Formula; Symmetry; System; Functional; Remark; Result
σ-Ni2P2O7; P2_1/c, no. 14; temperature: 300; Boltzmann equation in the hybrid HSE06; without scattering by spins; "mean lattice thermal conductivity at 300 K by the Boltzmann equation in HSE06 2.64 W/(m K); lattice thermal conductivity in its worst direction at 300 K by the Boltzmann equation in HSE06 2.30 W/(m K); ratio of the best direction's lattice thermal conductivity to the worst's at 300 K by the Boltzmann equation in HSE06 1.31"
orthorhombic Cu2 Ge1 O3; Cmc2_1, no. 36; temperature: 300; Boltzmann equation in the hybrid HSE06; relaxed again to a b axis 7% longer than its try's; "mean lattice thermal conductivity at 300 K by the Boltzmann equation in HSE06 2.46 W/(m K); lattice thermal conductivity in its worst direction at 300 K by the Boltzmann equation in HSE06 1.83 W/(m K); ratio of the best direction's lattice thermal conductivity to the worst's at 300 K by the Boltzmann equation in HSE06 1.78; mean width of the phonons, as a share of their frequency, at 300 K by the Boltzmann equation in HSE06 3.74 %; share of the lattice thermal conductivity that is tunnelling between modes at 300 K by the Boltzmann equation in HSE06 12.55 %"